Formula; Case; Theory; Remark; net Hf atom uptake per ALD cycle at 300 °C [atoms/nm²]; net Si atom uptake per ALD cycle at 300 °C [atoms/nm²]
thermal ALD of HfSi on Si-terminated HfSi(210) (axes b < c < a) from Hf(CH3)2Cp2, then SiCl4, then H2; doses: 10 Pa for 2 s then 100 Pa for 10 s then 100 Pa for 10 s, with 5 s purges; a mean-field microkinetic model on optB88-vdW//rev-vdW-DF2 (worse than guessing on published processes); "this model missed its lab check; the model has no sink for the precursor's carbon, so any that stays limits growth; some by-products' volatility is assumed; no growth of HfSi, with solid HfC favoured; that may be false, as this functional puts deposition too far uphill; not yet steady"; 0.00; 0.012